Compound, Symmetry, Case, Theory, "Near-Fermi-level density of states (DOS, window half-width ≈ 0.4 eV) [states/eV per atom]"
tetragonal SrRuIrSi₂, "I4̄m2, no. 119", "molybdenum incorporated on the ruthenium sublattice (Mo_Ru), 1 of 5 replaced", DFT-PBEsol, 0.453
orthorhombic La₅Ru₂Sn, "Fmmm, no. 69", "yttrium incorporated on the lanthanum sublattice (Y_La) (4-fold site), 1 of 20 replaced", DFT-PBEsol, 0.896